DFT results

HISS predicts that an Ag(Ni) center (site 5 of 5) in trigonal Co2Pd7Ni5 in #156 (20% Ag) (remark: doubtful: the cell isn't fully relaxed) has a density of states within about 0.4 eV of the Fermi level of 0.409 states/eV per atom, a spin polarisation near the Fermi level of -43.91 %, a net spin moment of the cell of 10.48 μB and a largest spin moment on one atom of 1.962 μB.